First-principles data

monoclinic BiGaTe3 (space group P21/m, no. 11) was studied in r2SCAN+rVV10 shifted to the HSE06 gap, where its refractive index at 589 nm (at 20° from c) equals 3.94, its refractive index at 589 nm (at 22° from a) equals 4.48 and its refractive index at 589 nm (along b) equals 4.53.

Within r2SCAN meta-GGA, tetragonal Ba5Mg3 (space group P4/mmm, no. 123) is found to have an energy of formation of -0.05 eV/atom.

Within r2SCAN meta-GGA, orthorhombic B3NbNi (space group Cmcm, no. 63) is found to have an interband ε2 (0.5 eV) of 66, an interband ε2 (0.75 eV) of 51, an interband ε2 (1 eV) of 36, an interband ε2 (1.25 eV) of 32, an interband ε2 (1.5 eV) of 31 and an interband ε2 (2 eV) of 25.

Sr3Al2(SeO3)6 (space group R-3c) was studied in r2SCAN meta-GGA, where its energy above hull equals 0.0 meV/atom, its cohesive energy equals 4.63 eV/atom and its density equals 4.26 g/cm³.

cubic CeCs2I6Li (space group Fm-3m, no. 225) was studied in r2SCAN+U shifted to the HSE06 gap, where its refractive index at long wavelengths equals 1.80, its electronic permittivity equals 3.23, its refractive index at 589 nm equals 1.84, its Abbe number equals 31, its onset of direct absorption at 1 per μm equals 4.55 eV and its calculated onset above band gap equals 0.51 eV.

Within r2SCAN meta-GGA, orthorhombic AlIrO4 (space group Cmmm, no. 65) is found to have a wavelength (dip in reflectance) of 700 nm and a reflectance (dip in reflectance) of 17 %.

Within r2SCAN meta-GGA, orthorhombic GaIrNb2 (space group Pmmm, no. 47) is found to have a reflectance (450 nm) of 55 %, a reflectance (550 nm) of 52 %, a reflectance (633 nm) of 52 % and a reflectance (650 nm) of 53 %.

Within r2SCAN+rVV10, Y8GeTe4Se3 (space group R-3m) is found to have a states at Fermi level with spin-orbit coupling of 0.40 per eV per atom.

Within r2SCAN meta-GGA, hexagonal Al3BaCu2 (space group P6/mmm, no. 191) is found to have a mean Bader basin volume (Ba) of 24.5 Å³, a mean Bader basin volume (Cu) of 20.1 Å³ and a mean Bader basin volume (Al) of 16.8 Å³.

Within r2SCAN+rVV10, CsNaTlSb (space group R3m) is found to have a hole mass (in the ab plane) of 0.59 m_e and a hole mass (along c) of 1.2 m_e.

cubic Ni2Pd (space group Fd-3m, no. 227) was studied in r2SCAN meta-GGA, where its absorption of a small sphere in water (400 to 700 nm) equals 14 μm²/μm³ and its absorption of a small sphere in water (700 to 1350 nm) equals 4.1 μm²/μm³.

rhombohedral F6NpRb (space group R-3, no. 148) was studied in r2SCAN meta-GGA, where its distance to the next valence band of its spin equals 0.49 eV and its distance to the valence top of the other spin equals 2.66 eV.

cubic HfRhRuTi (space group F-43m, no. 216) was studied in r2SCAN meta-GGA (remark: metallic, and in good metals electrons carry most of the heat), where its bulk over shear modulus equals 4.02, its longitudinal sound speed equals 4.92 km/s, its transverse sound speed equals 2.13 km/s, its mean sound speed equals 2.40 km/s, its Debye temperature equals 285 K and its minimum lattice thermal conductivity equals 0.81 W/(m K).

orthorhombic F6FeZr (space group Immm, no. 71) was studied in r2SCAN+U shifted to the HSE06 gap, where its onset of direct absorption at 1 per μm equals 4.02 eV, its calculated onset above band gap equals 0.24 eV, its onset of direct absorption at 10 per μm equals 4.36 eV, its direct absorption at 589 nm equals 0.00 per μm and its efficiency of an ideal solar cell 0.5 μm thick by direct absorption equals 0.0 %.

Within r2SCAN meta-GGA, YAu3Si2 (space group C2/m) is found to have a nearest neighbours (Si–Si) of 2.32 Å, a nearest neighbours (Au–Si) of 2.41 Å and a nearest neighbours (Y–Au) of 3.09 Å.

Within r2SCAN meta-GGA, Hf5Rh6Pd (space group Immm) is found to have an interband ε2 (3 eV) of 15 and an interband ε2 (5 eV) of 14.